Relaxed structures from a DFT study of the reaction Y-O-H* + LaCp3 → Y-O-La(C5H5)2* + CpH (next cycle's ligand exchange; following O-H* + YCp3 → O-Y(C5H5)2* + CpH and then O-Y(C5H5)2* + H2O → O-Y(C5H5)(OH)* + CpH and then O-Y(C5H5)(OH)* + H2O → O-Y(OH)2* + CpH; the grafted Y is bonded to three O and one OH of the surface) on α-cristobalite SiO2(101) with 4.9 single silanols per nm²

They can include metastable forms, forms that only their symmetry keeps from distorting, and reference structures, such as a clean host or a free molecule. Many lattices were held, and may come from another functional. Learned potentials proposed many of the starting structures, and made any amorphous part.

A slab (15 C, 32 H, 1 La, 66 O, 32 Si and 1 Y atoms), relaxed in r2SCAN+rVV10 with the first 40 atoms held:
147
Lattice="12.8567 0 0 -2.0524 12.6918 0 0 0 27.5" pbc="T T F"
H 7.08 2.814 6
H 3.353 5.987 6
H -0.375 9.16 6
H 8.755 12.333 6
H 1.73 0.184 6.474
H 10.859 3.357 6.474
H 7.132 6.53 6.474
H 3.405 9.703 6.474
O 5.86 1.102 7.332
O 2.133 4.275 7.332
O 11.262 7.448 7.332
O 7.535 10.621 7.332
Si 6.589 2.542 7.355
Si 2.862 5.715 7.355
Si -0.866 8.888 7.355
Si 8.264 12.061 7.355
Si 2.254 0.294 7.843
O 9.266 0.518 7.774
Si 11.383 3.467 7.843
O 5.539 3.691 7.774
Si 7.656 6.64 7.843
O 1.812 6.864 7.774
Si 3.929 9.813 7.843
O 10.942 10.037 7.774
O 0 2.816 7.898
O 9.129 5.989 7.898
O 5.402 9.162 7.898
O 1.675 12.335 7.898
Si 5.232 0.017 8.345
O 2.383 1.84 8.29
Si 1.505 3.19 8.345
O 11.512 5.013 8.29
Si 10.634 6.363 8.345
O 7.785 8.186 8.29
Si 6.907 9.536 8.345
O 4.058 11.358 8.29
O 7.806 2.577 8.414
O 4.078 5.75 8.414
O 0.351 8.923 8.414
O 9.48 12.096 8.414
Si 9.108 1.724 8.85
Si 5.379 4.896 8.839
O 10.411 2.675 8.867
O 6.681 5.851 8.865
Si 1.651 8.061 8.855
O 2.951 9.022 8.864
Si 10.778 11.237 8.855
O -0.774 12.191 8.867
O 5.29 0.628 9.84
O 10.671 6.999 9.825
O 6.883 10.2 9.827
O 1.524 3.772 9.854
O 5.176 4.298 10.314
O 1.475 7.445 10.337
O 8.92 1.171 10.359
O 10.546 10.677 10.354
Si 4.505 0.431 11.229
O 1.657 11.722 11.224
Si 0.888 3.57 11.323
O 9.249 5.325 11.267
Si 10.019 6.748 11.273
O 5.456 8.537 11.255
Si 6.248 9.939 11.287
O 0.045 2.178 11.364
O 3.583 1.711 11.517
O -0.101 4.814 11.62
O 8.978 7.946 11.585
O 5.218 11.128 11.712
Si 5.689 4.542 11.825
Si 9.402 1.381 11.889
Si 1.964 7.697 11.865
Si 11.056 10.832 11.885
O 7.147 3.871 12.022
O 3.431 7.07 12.124
O -0.338 10.192 12.057
O 10.844 0.713 12.151
O 5.86 6.111 12.162
O 2.075 9.275 12.154
O 9.523 2.929 12.328
O -1.696 12.388 12.327
Si 12.396 1.083 12.446
Si 8.662 4.301 12.377
O 11.175 6.778 12.401
Si 4.976 7.449 12.368
O 7.433 9.949 12.389
Si 1.201 10.623 12.366
O 5.623 0.4 12.451
O 2.026 3.557 12.469
Si 8.74 9.056 12.74
O 8.297 0.619 12.81
Si 3.41 2.757 12.779
O 4.621 3.841 12.791
Si -0.342 5.936 12.767
O 0.919 6.941 12.845
O 10.014 10.045 12.85
Si 4.982 12.326 12.753
O 8.843 5.078 13.799
O 1.431 11.234 13.811
O 5.209 8.049 13.859
O -0.191 1.61 13.968
O 3.439 1.958 14.144
H -0.278 2.555 14.145
O 8.382 8.302 14.142
O -0.576 5.188 14.196
H 8.69 7.388 14.218
H 6.13 8.091 14.153
H 6.29 2.134 14.267
O 4.579 11.867 14.285
H 11.37 5.208 14.509
H 8.368 4.72 14.575
Y 4.348 0.18 14.833
H 5.211 11.463 14.886
C 6.79 2.629 15.094
H -0.28 11.93 15.124
H 1.553 0.752 15.239
H 5.584 4.49 15.27
H 8.533 1.303 15.541
O 2.058 0.016 15.626
C 6.453 3.917 15.565
C 7.999 2.228 15.717
H 3.294 3.511 16.304
C 7.448 4.309 16.492
C 8.406 3.264 16.577
O 5.137 0.202 16.837
H 7.47 5.241 17.046
H 9.29 3.263 17.201
C 3.565 3.475 17.352
H 2.954 12.261 17.549
H 4.676 5.381 17.656
La 6.061 2.245 17.933
H 2.671 1.546 18.023
C 4.295 4.453 18.063
C 3.236 2.439 18.259
H 9.253 0.946 18.439
H 5.303 11.757 18.6
C 7.371 -0.001 19.148
C 8.371 0.986 19.064
C 4.434 4.015 19.399
C 3.773 2.77 19.519
C 8.025 2.034 19.95
C 6.403 0.431 20.087
H 8.605 2.931 20.135
H 4.931 4.552 20.198
H 3.689 2.18 20.423
H 3.468 12.575 20.395
C 6.816 1.684 20.59
H 6.298 2.269 21.338

A slab (15 C, 32 H, 1 La, 66 O, 32 Si and 1 Y atoms), relaxed in r2SCAN+rVV10 with the first 40 atoms held:
147
Lattice="12.8567 0 0 -2.0524 12.6918 0 0 0 27.5" pbc="T T F"
H 7.08 2.814 6
H 3.353 5.987 6
H -0.375 9.16 6
H 8.755 12.333 6
H 1.73 0.184 6.474
H 10.859 3.357 6.474
H 7.132 6.53 6.474
H 3.405 9.703 6.474
O 5.86 1.102 7.332
O 2.133 4.275 7.332
O 11.262 7.448 7.332
O 7.535 10.621 7.332
Si 6.589 2.542 7.355
Si 2.862 5.715 7.355
Si -0.866 8.888 7.355
Si 8.264 12.061 7.355
Si 2.254 0.294 7.843
O 9.266 0.518 7.774
Si 11.383 3.467 7.843
O 5.539 3.691 7.774
Si 7.656 6.64 7.843
O 1.812 6.864 7.774
Si 3.929 9.813 7.843
O 10.942 10.037 7.774
O 0 2.816 7.898
O 9.129 5.989 7.898
O 5.402 9.162 7.898
O 1.675 12.335 7.898
Si 5.232 0.017 8.345
O 2.383 1.84 8.29
Si 1.505 3.19 8.345
O 11.512 5.013 8.29
Si 10.634 6.363 8.345
O 7.785 8.186 8.29
Si 6.907 9.536 8.345
O 4.058 11.358 8.29
O 7.806 2.577 8.414
O 4.078 5.75 8.414
O 0.351 8.923 8.414
O 9.48 12.096 8.414
Si 5.379 4.898 8.84
Si 9.107 1.722 8.853
O 10.41 2.674 8.867
O 6.683 5.851 8.864
Si 1.65 8.061 8.854
O 2.951 9.021 8.864
Si 10.777 11.237 8.855
O -0.775 12.191 8.867
O 5.279 0.619 9.845
O 10.672 7 9.824
O 6.904 10.208 9.819
O 1.52 3.774 9.852
O 5.177 4.326 10.326
O 1.474 7.434 10.331
O 10.544 10.671 10.35
O 8.912 1.167 10.36
O 5.459 8.531 11.208
Si 4.519 0.444 11.253
Si 0.887 3.571 11.323
O 9.266 5.315 11.266
Si 10.022 6.746 11.272
Si 6.249 9.937 11.263
O 1.657 11.743 11.283
O 0.044 2.179 11.364
O 3.606 1.734 11.533
O -0.11 4.811 11.62
O 8.972 7.936 11.583
O 5.208 11.118 11.667
Si 5.687 4.568 11.838
Si 9.385 1.363 11.897
Si 1.962 7.698 11.857
Si 11.054 10.826 11.88
O 7.146 3.897 12.028
O 10.837 0.709 12.144
O 3.434 7.079 12.12
O 2.076 9.275 12.132
O -0.341 10.187 12.051
O 5.863 6.135 12.199
O 9.504 2.912 12.335
Si 4.974 7.476 12.348
O -1.703 12.383 12.32
Si 12.389 1.078 12.438
Si 8.668 4.298 12.377
O 11.179 6.785 12.398
O 7.42 9.937 12.38
Si 1.195 10.615 12.396
O 5.651 0.422 12.461
O 2.027 3.57 12.465
Si 8.732 9.052 12.732
Si 4.978 12.284 12.75
O 8.288 0.59 12.817
Si 3.413 2.777 12.795
O 4.619 3.872 12.805
Si -0.341 5.938 12.765
O 0.925 6.937 12.841
O 10.005 10.041 12.842
O 8.869 5.078 13.799
O 5.207 8.152 13.817
O 1.412 11.153 13.865
O -0.201 1.602 13.962
H -0.254 2.55 14.136
H 6.128 8.15 14.121
O 8.372 8.299 14.136
O 3.431 1.997 14.166
H 6.393 2.215 14.202
O -0.578 5.203 14.2
H 8.684 7.386 14.212
O 4.623 11.706 14.249
H 4.761 10.765 14.416
H 11.357 5.186 14.484
H 8.385 4.721 14.569
Y 4.3 0.188 14.872
C 6.889 2.691 15.039
H -0.257 11.878 15.029
H 1.436 0.678 15.14
H 5.697 4.559 15.252
H 8.566 1.305 15.512
C 6.54 3.957 15.565
O -0.082 12.672 15.557
C 8.048 2.235 15.708
H 3.203 3.782 16.465
C 8.426 3.225 16.643
C 7.501 4.293 16.554
O 5.119 0.47 16.737
H 7.513 5.201 17.145
H 9.288 3.186 17.297
C 3.528 3.652 17.49
La 5.904 2.176 17.712
H 4.811 5.44 17.844
H 4.816 12.04 17.928
H 2.536 1.746 18.074
C 4.38 4.519 18.215
C 3.167 2.584 18.341
H 9.258 0.548 18.383
C 5.269 12.154 18.928
C 8.364 0.531 18.993
H 5.693 11.166 19.161
C 4.562 3.977 19.505
C 3.813 2.776 19.58
C 8.015 1.43 19.945
C 4.263 12.58 19.945
H 3.346 12.045 20.148
H 8.582 2.307 20.233
H 5.146 4.418 20.305
H 3.723 2.133 20.448
C 6.739 1.031 20.536
H 6.224 1.579 21.314

A slab (15 C, 32 H, 1 La, 66 O, 32 Si and 1 Y atoms), relaxed in r2SCAN+rVV10 with the first 40 atoms held:
147
Lattice="12.8567 0 0 -2.0524 12.6918 0 0 0 27.5" pbc="T T F"
H 7.08 2.814 6
H 3.353 5.987 6
H -0.375 9.16 6
H 8.755 12.333 6
H 1.73 0.184 6.474
H 10.859 3.357 6.474
H 7.132 6.53 6.474
H 3.405 9.703 6.474
O 5.86 1.102 7.332
O 2.133 4.275 7.332
O 11.262 7.448 7.332
O 7.535 10.621 7.332
Si 6.589 2.542 7.355
Si 2.862 5.715 7.355
Si -0.866 8.888 7.355
Si 8.264 12.061 7.355
Si 2.254 0.294 7.843
O 9.266 0.518 7.774
Si 11.383 3.467 7.843
O 5.539 3.691 7.774
Si 7.656 6.64 7.843
O 1.812 6.864 7.774
Si 3.929 9.813 7.843
O 10.942 10.037 7.774
O 0 2.816 7.898
O 9.129 5.989 7.898
O 5.402 9.162 7.898
O 1.675 12.335 7.898
Si 5.232 0.017 8.345
O 2.383 1.84 8.29
Si 1.505 3.19 8.345
O 11.512 5.013 8.29
Si 10.634 6.363 8.345
O 7.785 8.186 8.29
Si 6.907 9.536 8.345
O 4.058 11.358 8.29
O 7.806 2.577 8.414
O 4.078 5.75 8.414
O 0.351 8.923 8.414
O 9.48 12.096 8.414
Si 9.107 1.723 8.849
Si 5.379 4.896 8.838
O 10.41 2.675 8.866
O 6.681 5.851 8.863
Si 1.651 8.061 8.856
O 2.951 9.022 8.864
Si 10.778 11.237 8.855
O -0.774 12.191 8.866
O 5.291 0.626 9.84
O 10.674 7.003 9.822
O 6.878 10.199 9.828
O 1.522 3.776 9.851
O 5.178 4.296 10.312
O 1.475 7.447 10.337
O 8.916 1.168 10.357
O 10.548 10.675 10.352
Si 4.506 0.433 11.229
O 1.66 11.724 11.231
Si 0.885 3.574 11.319
O 9.249 5.329 11.254
Si 10.019 6.752 11.268
O 5.452 8.542 11.263
Si 6.247 9.943 11.29
O 0.043 2.182 11.36
O 3.581 1.714 11.506
O -0.105 4.818 11.614
O 8.978 7.949 11.579
O 5.222 11.134 11.721
Si 5.691 4.541 11.822
Si 9.402 1.384 11.886
Si 1.962 7.698 11.866
Si 11.057 10.834 11.884
O 7.151 3.874 12.018
O 10.843 0.713 12.141
O 3.429 7.069 12.124
O -0.336 10.195 12.058
O 5.859 6.111 12.156
O 2.074 9.275 12.158
O 9.529 2.934 12.314
O -1.696 12.391 12.32
Si 12.394 1.085 12.441
Si 8.667 4.305 12.367
O 11.173 6.78 12.399
Si 4.974 7.447 12.37
O 7.435 9.95 12.39
Si 1.202 10.625 12.372
O 5.622 0.408 12.453
O 2.027 3.564 12.461
Si 8.741 9.055 12.737
O 8.296 0.631 12.812
Si 3.406 2.758 12.769
O 4.623 3.837 12.787
Si -0.345 5.936 12.765
O 0.917 6.94 12.843
O 10.015 10.046 12.848
Si 4.981 12.337 12.757
O 8.859 5.085 13.787
O 1.432 11.233 13.819
O 5.208 8.036 13.865
O -0.2 1.61 13.963
O 3.427 1.953 14.131
H -0.292 2.554 14.146
O 8.386 8.299 14.138
O -0.577 5.185 14.191
H 8.698 7.386 14.216
H 6.129 8.078 14.159
H 6.28 2.173 14.27
O 4.58 11.882 14.293
H 11.37 5.202 14.51
H 8.382 4.736 14.566
Y 4.341 0.187 14.835
H 5.217 11.477 14.887
C 6.779 2.682 15.088
H 5.609 4.57 15.195
H -0.313 11.936 15.201
H 1.557 0.765 15.264
C 6.459 3.987 15.521
H 8.482 1.329 15.606
O 2.061 0.033 15.659
C 7.965 2.27 15.747
H 3.251 3.563 16.151
C 7.442 4.38 16.462
C 8.375 3.317 16.592
O 5.102 0.295 16.846
H 7.471 5.324 16.994
H 9.245 3.312 17.236
C 3.495 3.589 17.206
H 4.599 5.511 17.424
H 2.923 12.379 17.58
La 5.969 2.386 17.909
C 4.209 4.607 17.875
H 2.584 1.7 17.967
C 3.144 2.607 18.163
H 9.065 0.916 18.528
H 4.995 11.88 18.864
C 8.191 1.072 19.148
C 4.315 4.248 19.237
C 7.125 0.167 19.321
C 3.65 3.012 19.415
C 7.925 2.214 19.94
H 8.567 3.08 20.044
H 4.792 4.832 20.015
C 6.195 0.746 20.217
H 3.542 2.478 20.35
H 5.278 0.291 20.57
C 6.697 2.007 20.607
H 6.225 2.692 21.298

A slab (15 C, 32 H, 1 La, 66 O, 32 Si and 1 Y atoms), relaxed in r2SCAN+rVV10 with the first 40 atoms held:
147
Lattice="12.8567 0 0 -2.0524 12.6918 0 0 0 27.5" pbc="T T F"
H 7.08 2.814 6
H 3.353 5.987 6
H -0.375 9.16 6
H 8.755 12.333 6
H 1.73 0.184 6.474
H 10.859 3.357 6.474
H 7.132 6.53 6.474
H 3.405 9.703 6.474
O 5.86 1.102 7.332
O 2.133 4.275 7.332
O 11.262 7.448 7.332
O 7.535 10.621 7.332
Si 6.589 2.542 7.355
Si 2.862 5.715 7.355
Si -0.866 8.888 7.355
Si 8.264 12.061 7.355
Si 2.254 0.294 7.843
O 9.266 0.518 7.774
Si 11.383 3.467 7.843
O 5.539 3.691 7.774
Si 7.656 6.64 7.843
O 1.812 6.864 7.774
Si 3.929 9.813 7.843
O 10.942 10.037 7.774
O 0 2.816 7.898
O 9.129 5.989 7.898
O 5.402 9.162 7.898
O 1.675 12.335 7.898
Si 5.232 0.017 8.345
O 2.383 1.84 8.29
Si 1.505 3.19 8.345
O 11.512 5.013 8.29
Si 10.634 6.363 8.345
O 7.785 8.186 8.29
Si 6.907 9.536 8.345
O 4.058 11.358 8.29
O 7.806 2.577 8.414
O 4.078 5.75 8.414
O 0.351 8.923 8.414
O 9.48 12.096 8.414
Si 5.377 4.896 8.836
Si 9.107 1.724 8.853
O 10.412 2.673 8.866
O 6.681 5.85 8.864
Si 1.652 8.062 8.852
O 2.951 9.024 8.864
Si 10.777 11.237 8.857
O -0.774 12.19 8.866
O 5.297 0.626 9.839
O 10.687 6.984 9.832
O 6.88 10.198 9.829
O 1.519 3.776 9.85
O 5.153 4.294 10.305
O 1.484 7.442 10.331
O 8.916 1.181 10.365
O 10.544 10.676 10.354
Si 4.509 0.434 11.226
O 1.653 11.73 11.224
O 0.056 2.156 11.348
Si 0.884 3.555 11.317
O 9.255 5.306 11.255
Si 10.037 6.721 11.281
O 5.461 8.529 11.255
Si 6.257 9.93 11.292
O 3.585 1.715 11.502
O -0.123 4.785 11.621
O 9 7.925 11.585
O 5.227 11.115 11.732
Si 5.685 4.528 11.81
Si 9.394 1.388 11.899
Si 1.975 7.71 11.854
Si 11.054 10.822 11.886
O 7.14 3.844 11.969
O -0.334 10.188 12.048
O 10.84 0.719 12.145
O 5.861 6.097 12.148
O 3.435 7.073 12.129
O 2.089 9.287 12.136
O -1.705 12.376 12.338
Si 12.393 1.076 12.442
O 9.509 2.93 12.356
Si 8.64 4.3 12.369
O 11.187 6.736 12.419
Si 4.986 7.437 12.365
O 7.447 9.925 12.387
Si 1.202 10.626 12.36
O 5.622 0.399 12.451
O 2.028 3.562 12.455
Si 8.751 9.028 12.742
O 8.293 0.616 12.817
Si 3.405 2.756 12.765
O 4.62 3.834 12.786
Si -0.311 5.917 12.762
O 0.916 6.968 12.828
Si 4.979 12.323 12.76
O 10.022 10.024 12.852
O 8.736 5.12 13.767
O 1.428 11.22 13.812
O 5.229 8.027 13.86
O -0.188 1.617 13.956
O 3.419 1.95 14.126
H -0.344 2.552 14.146
O 8.397 8.263 14.138
O -0.439 5.102 14.165
H 8.672 7.335 14.187
H 6.153 8.05 14.152
H 6.202 2.167 14.267
O 4.568 11.868 14.294
H 8.315 4.741 14.561
Y 4.322 0.181 14.83
H 5.172 11.374 14.854
H -0.253 5.556 14.989
C 6.685 2.673 15.097
H -0.334 11.928 15.116
H 1.51 0.753 15.205
H 5.511 4.559 15.188
C 6.356 3.977 15.526
O 2.016 0.021 15.598
H 8.384 1.324 15.635
C 7.867 2.266 15.768
H 3.217 3.619 16.082
C 7.329 4.375 16.473
C 8.267 3.317 16.612
O 5.034 0.269 16.857
H 7.355 5.322 16.999
C 3.404 3.604 17.149
H 9.134 3.321 17.258
H 4.498 5.513 17.505
H 2.86 12.351 17.59
H 2.465 1.682 17.778
La 5.856 2.38 17.908
C 4.084 4.592 17.897
C 3.012 2.579 18.042
H 9.025 1.143 18.658
H 5.091 11.939 18.791
C 8.107 1.199 19.229
C 4.125 4.172 19.245
C 7.115 0.204 19.298
C 3.457 2.927 19.334
C 7.7 2.28 20.047
H 4.563 4.719 20.07
C 6.089 0.662 20.16
H 3.307 2.35 20.237
H 8.259 3.191 20.224
H 5.196 0.117 20.441
C 6.459 1.94 20.631
H 5.893 2.55 21.322

A slab (15 C, 32 H, 1 La, 66 O, 32 Si and 1 Y atoms), relaxed in r2SCAN+rVV10 with the first 40 atoms held:
147
Lattice="12.8567 0 0 -2.0524 12.6918 0 0 0 27.5" pbc="T T F"
H 7.08 2.814 6
H 3.353 5.987 6
H -0.375 9.16 6
H 8.755 12.333 6
H 1.73 0.184 6.474
H 10.859 3.357 6.474
H 7.132 6.53 6.474
H 3.405 9.703 6.474
O 5.86 1.102 7.332
O 2.133 4.275 7.332
O 11.262 7.448 7.332
O 7.535 10.621 7.332
Si 6.589 2.542 7.355
Si 2.862 5.715 7.355
Si -0.866 8.888 7.355
Si 8.264 12.061 7.355
Si 2.254 0.294 7.843
O 9.266 0.518 7.774
Si 11.383 3.467 7.843
O 5.539 3.691 7.774
Si 7.656 6.64 7.843
O 1.812 6.864 7.774
Si 3.929 9.813 7.843
O 10.942 10.037 7.774
O 0 2.816 7.898
O 9.129 5.989 7.898
O 5.402 9.162 7.898
O 1.675 12.335 7.898
Si 5.232 0.017 8.345
O 2.383 1.84 8.29
Si 1.505 3.19 8.345
O 11.512 5.013 8.29
Si 10.634 6.363 8.345
O 7.785 8.186 8.29
Si 6.907 9.536 8.345
O 4.058 11.358 8.29
O 7.806 2.577 8.414
O 4.078 5.75 8.414
O 0.351 8.923 8.414
O 9.48 12.096 8.414
Si 9.107 1.725 8.833
Si 5.382 4.896 8.847
O 10.411 2.675 8.868
O 6.68 5.855 8.862
Si 1.648 8.063 8.855
O 2.952 9.019 8.865
Si 10.779 11.238 8.859
O -0.774 12.192 8.865
O 5.283 0.616 9.846
O 10.67 7.013 9.818
O 6.896 10.178 9.834
O 1.521 3.752 9.866
O 8.887 1.133 10.313
O 5.222 4.311 10.336
O 1.436 7.46 10.335
O 10.562 10.688 10.362
Si 4.496 0.416 11.233
O 9.219 5.335 11.211
O 1.655 11.705 11.246
Si 0.901 3.536 11.345
Si 10.003 6.752 11.258
O 5.439 8.525 11.261
Si 6.246 9.918 11.286
O 0.081 2.137 11.392
O 3.581 1.699 11.523
O -0.102 4.77 11.646
O 8.97 7.95 11.587
O 5.22 11.124 11.67
Si 9.398 1.361 11.823
Si 5.703 4.552 11.863
Si 1.931 7.693 11.863
Si 11.053 10.845 11.901
O 10.821 0.649 12.053
O 7.169 3.915 12.12
O 3.396 7.045 12.068
O -0.345 10.2 12.095
O 9.561 2.916 12.207
O 5.831 6.121 12.219
O 2.056 9.263 12.19
Si 12.34 1.068 12.45
Si 8.719 4.292 12.351
O 11.158 6.754 12.387
Si 4.924 7.451 12.372
O 7.412 9.93 12.409
Si 1.195 10.622 12.405
O -1.705 12.395 12.36
O 5.618 0.384 12.459
O 2.042 3.538 12.495
O 8.272 0.647 12.747
Si 4.994 12.314 12.716
Si 3.426 2.731 12.799
O 4.641 3.81 12.806
Si -0.366 5.913 12.765
O 0.888 6.93 12.841
Si 8.736 9.052 12.752
O 9.996 10.059 12.847
O 8.949 4.96 13.819
O 1.443 11.246 13.844
O 12.419 1.726 13.936
O 5.042 8.088 13.857
O 3.476 1.905 14.154
H 9.835 4.86 14.198
O -0.727 5.225 14.198
O 8.419 8.322 14.168
O 4.639 11.84 14.246
H 8.751 7.426 14.298
H 5.891 8.064 14.315
H -0.253 4.421 14.438
H 11.73 1.462 14.573
H 7.732 12.553 14.668
Y 4.527 0.17 14.784
H 8.192 2.048 14.782
H 5.259 11.374 14.841
H 6.624 10.111 15.136
C 9.782 0.62 15.441
H -0.014 11.969 15.424
C 8.94 1.758 15.508
H 1.951 0.806 15.552
O 2.397 0.028 15.923
H 4.134 9.902 16.205
C 6.353 10.178 16.186
O 5.693 0.448 16.613
C 10.613 0.632 16.59
C 9.252 2.466 16.686
C 5.06 10.033 16.752
H 9.315 12.587 16.839
H 8.782 3.384 17.013
H 8.363 10.285 17.133
C 7.289 10.229 17.245
H 5.279 0.859 17.381
C 10.284 1.772 17.356
La 7.965 0.044 17.623
C 5.199 10.015 18.152
H 10.752 2.066 18.286
C 6.578 10.124 18.457
H 4.394 9.915 18.867
H 5.906 2.529 18.976
C 6.554 1.777 19.413
H 7.014 10.111 19.447
H 8.493 2.85 19.565
H 5.188 0.032 19.728
C 7.913 1.953 19.732
C 6.176 0.469 19.812
C 8.386 0.754 20.313
C 5.252 12.537 20.376
H 9.388 0.578 20.686
H 5.284 11.538 20.789

A slab (15 C, 32 H, 1 La, 66 O, 32 Si and 1 Y atoms), relaxed in r2SCAN+rVV10 with the first 40 atoms held:
147
Lattice="12.8567 0 0 -2.0524 12.6918 0 0 0 27.5" pbc="T T F"
H 7.08 2.814 6
H 3.353 5.987 6
H -0.375 9.16 6
H 8.755 12.333 6
H 1.73 0.184 6.474
H 10.859 3.357 6.474
H 7.132 6.53 6.474
H 3.405 9.703 6.474
O 5.86 1.102 7.332
O 2.133 4.275 7.332
O 11.262 7.448 7.332
O 7.535 10.621 7.332
Si 6.589 2.542 7.355
Si 2.862 5.715 7.355
Si -0.866 8.888 7.355
Si 8.264 12.061 7.355
Si 2.254 0.294 7.843
O 9.266 0.518 7.774
Si 11.383 3.467 7.843
O 5.539 3.691 7.774
Si 7.656 6.64 7.843
O 1.812 6.864 7.774
Si 3.929 9.813 7.843
O 10.942 10.037 7.774
O 0 2.816 7.898
O 9.129 5.989 7.898
O 5.402 9.162 7.898
O 1.675 12.335 7.898
Si 5.232 0.017 8.345
O 2.383 1.84 8.29
Si 1.505 3.19 8.345
O 11.512 5.013 8.29
Si 10.634 6.363 8.345
O 7.785 8.186 8.29
Si 6.907 9.536 8.345
O 4.058 11.358 8.29
O 7.806 2.577 8.414
O 4.078 5.75 8.414
O 0.351 8.923 8.414
O 9.48 12.096 8.414
Si 5.377 4.896 8.837
Si 9.107 1.724 8.851
O 10.412 2.673 8.867
O 6.681 5.849 8.864
Si 1.652 8.063 8.852
O 2.952 9.024 8.864
Si 10.777 11.237 8.857
O -0.774 12.19 8.867
O 5.296 0.625 9.84
O 10.686 6.982 9.833
O 6.886 10.195 9.83
O 1.524 3.774 9.852
O 5.153 4.293 10.305
O 1.481 7.448 10.334
O 8.908 1.183 10.362
O 10.547 10.681 10.357
Si 4.511 0.424 11.228
O 1.658 11.719 11.219
O 0.059 2.151 11.344
Si 0.89 3.548 11.318
O 9.25 5.308 11.262
Si 10.035 6.721 11.282
O 5.464 8.524 11.254
Si 6.259 9.925 11.291
O 3.587 1.702 11.514
O -0.115 4.778 11.626
O 9 7.926 11.586
O 5.232 11.114 11.723
Si 5.683 4.524 11.811
Si 9.394 1.386 11.893
Si 1.971 7.709 11.858
Si 11.053 10.827 11.891
O 7.139 3.841 11.972
O 10.838 0.714 12.128
O 3.432 7.071 12.126
O -0.336 10.192 12.057
O 5.858 6.092 12.151
O 2.083 9.284 12.155
O -1.707 12.38 12.349
Si 12.387 1.079 12.44
O 9.51 2.927 12.355
Si 8.638 4.296 12.371
O 11.187 6.735 12.419
Si 4.983 7.434 12.364
O 7.445 9.921 12.392
Si 1.201 10.628 12.365
O 5.626 0.384 12.453
O 2.03 3.548 12.462
Si 8.753 9.028 12.745
O 8.297 0.614 12.815
Si 3.409 2.746 12.775
O 4.622 3.827 12.787
Si -0.314 5.911 12.761
O 0.913 6.962 12.83
Si 4.987 12.315 12.757
O 10.02 10.028 12.854
O 8.732 5.11 13.774
O 1.428 11.242 13.81
O 5.219 8.026 13.859
O -0.223 1.633 13.953
O 3.432 1.946 14.14
H -0.371 2.572 14.127
O 8.408 8.261 14.142
O -0.451 5.09 14.16
H 8.664 7.327 14.18
H 6.14 8.055 14.156
H 6.241 2.111 14.265
O 4.585 11.855 14.291
H 8.336 4.714 14.572
Y 4.365 0.179 14.833
H 5.22 11.45 14.888
H -0.429 5.57 14.991
C 6.704 2.625 15.1
H 5.441 4.45 15.235
H -0.277 11.958 15.153
H 1.605 0.781 15.305
H 8.485 1.361 15.579
C 6.321 3.907 15.551
O 2.088 0.022 15.671
C 7.92 2.27 15.74
H 3.163 3.38 16.272
C 7.293 4.343 16.48
C 8.285 3.331 16.588
O 5.127 0.201 16.851
H 7.282 5.285 17.017
H 9.163 3.368 17.219
C 3.419 3.391 17.325
H 4.457 5.347 17.569
H 2.921 12.263 17.561
La 5.961 2.278 17.943
C 4.107 4.42 18.006
H 2.601 1.45 18.053
C 3.127 2.373 18.263
H 9.164 1.033 18.499
H 5.229 11.84 18.757
C 8.285 1.097 19.126
C 7.291 0.108 19.259
C 4.257 4.031 19.356
C 3.644 2.766 19.514
C 7.936 2.182 19.964
H 8.509 3.091 20.102
H 4.729 4.612 20.139
C 6.323 0.577 20.18
H 3.579 2.203 20.436
H 5.444 0.04 20.514
C 6.73 1.853 20.624
H 6.21 2.472 21.343
